When NaRbFrSb [P-3m1] is calculated with DFT-PBEsol, the enthalpy of formation is -0.4 eV atom⁻¹.

When lithium metagermanate [Imm2] is calculated with MACE-MPA-0 (machine-learned potential), the enthalpy of formation is -2.1 eV atom⁻¹.

We ran DFT (r2SCAN) on Sr2AlTaO6 [P4/mmm] (started as P4/mmm (form 2)) and found that its enthalpy of formation is -3.4 eV atom⁻¹.

We ran hybrid DFT (HSE06) on AlCuAg<sub>2</sub> [P4/mmm] (remark: doubtful: it relaxed to a cell whose proportions differ from the given one's by over 8%) and found that its enthalpy of formation is 0.0 eV atom⁻¹.